1. SiO2 on Si(001) (model 2), Si dangling bond (backed by three Si, a centre of the Pb family) near the interface, 1.1 Å into the Si from interface 1: hybrid DFT (HSE06) (remark: one site in one model; one charge is only metastable; this method failed its lab check) E(+1/0) − EV, with EV of Si -0.08 eV, (+1/0) charge transition level below the CBM of Si 1.21 eV, +1/0 CTL referenced to the VBM of amorphous SiO2 3.68 eV, Ec − E(+1/0), amorphous SiO2 3.79 eV